We ran r²SCAN on the (11-20) surface plane of HfTi2C2 (hafnium titanium carbide) (space group R-3m) (4.7 Å thick film) and found that its mean nearest-neighbor separation is 2.055 Å, its slab thickness d between the centres of the outermost atoms is 3.067 Å and its shortest interatomic distance is 1.985 Å.
We ran GGA-PBEsol on K2SrZn2Se2S2 (space group Cm) and found that its mixing enthalpy with respect to C2/m K2SrZn2S4 and C2/m K2SrZn2Se4 is 4.111 meV/atom and its harmonic mean of the directional hole effective masses is 0.778 m0.
Experimentally, undoped GeO2 (hexagonal, quartz type, P3121) has a band gap of 6.6 eV. When a Zn dopant on a Ge site (Zn_Ge) in hexagonal GeO2 (substitution level 1/9) is calculated with HSE06, the theoretical largest energy gap near the Fermi level is 2.650 eV, the theoretical energy gap between occupied and unoccupied states is 1.730 eV, the net spin magnetic moment per cell is 2 Bohr magnetons and the maximum local spin moment is 0.798 Bohr magnetons.
When the (100) Cs2PbF2Cl2 surface (space group I4/mmm) (12.2 Å thick film) is calculated with N12-SX, the ionization energy is 5.7 eV.
When the (110) surface plane of Ba-La-Au compound Ba2LaAu (space group P4mm) (8.3 Å thick film) is calculated with HSEsol+SOC, the electronic DOS in a window of about ±0.2 eV centered on the Fermi energy is 1.106 states/eV per atom.
We ran PET-OMAD-S (machine-learned potential) on an As dopant on a S site (As_S) (site 1 of 7) in ordered NbMoS3.5Se0.5 (space group P3m1) (substitution level 1/21) (remark: doubtful: it includes the strain energy of another functional's geometry) and found that its substitutional energy is 2.1 eV.
We ran mBEEF on the (001) surface plane of Hf-Sn compound Hf2Sn (space group I4/mmm) (19.2 Å thick film) and found that its vacuum work function is 3.9 eV.
We ran HSE06+D3(BJ) on As substituting for Se in tetradymite-type Sb2SeTe2 (space group R-3m) (1 in 13) and found that its substitutional energy is 1.0 eV.
When the (100) surface plane of Sn3O4 (tin oxide) (space group Pbam) (14.6 Å thick film) is calculated with vdW-DF-C09, the electron affinity (EA) is 4.4 eV.
When a Nb dopant on a Hf site (Nb_Hf) in Hf-Cr-Al compound HfCr2Al5 (space group C2/m) (substitution level 1/4) is calculated with vdW-DF2 (remark: doubtful: it includes the strain energy of another functional's geometry), the substitutional energy is -1.5 eV.
When the Y-Cu-Ga compound YCu4Ga2 (space group I4/mmm) is calculated with GGA-PBEsol (remark: doubtful), the reflectance R at λ = 589 nm is 56.89 % and the refractive index at a wavelength of 589 nm is 3.501.
When a neutral Si monovacancy (V_Si) (next to 2 Co, 2 Fe and 1 Si) in Y2FeCo3Si4 (yttrium iron cobalt silicide) (space group P-4m2) (calculated in a cell of 40 atoms) is calculated with r2SCAN+rVV10 (remark: doubtful), the electronic DOS in a window of about ±0.4 eV centered on the Fermi energy is 0.550 states/eV per atom, the spin polarization around the Fermi energy is 2.47 %, the net spin magnetic moment per cell is 5.126 Bohr magnetons and the maximum local spin moment is 2.720 Bohr magnetons.
We ran HSE06 on a neutral Pt vacancy (site 2 of 4) in MoPt9In2 (space group P4/mmm) (24-atom cell, from the pure elements) (remark: doubtful: it includes the strain energy of another functional's geometry) and found that its E_f is 1.0 eV.
We ran r²SCAN on a H dopant on an O site (H_O) (6-fold site) in tetragonal SrTiO3 (space group I4/mcm) (substitution level 1/24) (remark: doubtful: the moment doesn't fit the electron count, so bands are partly filled on this k-mesh) and found that its net spin magnetic moment per cell is 0.628 Bohr magnetons and its maximum local spin moment is 0.089 Bohr magnetons.
When the (001) surface of Sr2OPo (space group P4/nmm) (9.5 Å film) is calculated with HISS (remark: doubtful: it includes the strain energy of another functional's geometry), the surface energy γ is 0.2 J/m^2.
We ran WC on the (101) surface plane of InTe (indium telluride) (space group I4/mcm) (8.1 Å thick film) and found that its ionization energy is 4.2 eV.
We ran v2-sregTM on a Cu dopant on a Si site (Cu_Si) in Ir2Si (iridium silicide) (space group Pnma) (doped with 25% copper) and found that its electronic DOS in a window of about ±0.4 eV centered on the Fermi energy is 0.602 states/eV per atom.
When the (110) surface plane of V-Mo compound V5Mo (space group C2/m) (11.0 Å thick film) is calculated with optB88-vdW, the vacuum work function is 4.0 eV.
When a neutral Si monovacancy (V_Si) (5-fold site) in Sr2Pt4NiSi3 (strontium platinum nickel silicide) (space group P-4m2) (calculated in a cell of 30 atoms) is calculated with HSE06, the electronic DOS in a window of about ±0.4 eV centered on the Fermi energy is 0.448 states/eV per atom.
When KTiS2 (potassium titanium sulfide) (space group R3m) is calculated with GGA-PBEsol, the cell volume per atom is 20 Å3/atom.
When a neutral Rh monovacancy (V_Rh) (next to 12 Rh) in Rh-In compound Rh7In (space group Fm-3m) (32-atom simulation cell, In-rich chemical potentials) is calculated with HSE06 (remark: doubtful: it includes the strain energy of another functional's geometry), the E_f is 2.6 eV.
We ran mTASK on the (100) surface of ZrIn2Ga (space group I4/mmm) (8.2 Å film) (remark: doubtful: the run may have ended in a false, metastable or unconverged electronic or spin state) and found that its vacuum work function is 3.8 eV.
When a neutral Rh monovacancy (V_Rh) in La-Rh-Pt compound La3Rh2Pt7 (space group C2/m) (calculated in a cell of 36 atoms) is calculated with HSE06, the electronic DOS in a window of about ±0.4 eV centered on the Fermi energy is 0.538 states/eV per atom.
When Ga5Al2N7 (gallium aluminum nitride) (space group R3m) is calculated with HSE06, the theoretical largest energy gap near the Fermi level is 3.502 eV and the theoretical energy gap between occupied and unoccupied states is 3.502 eV.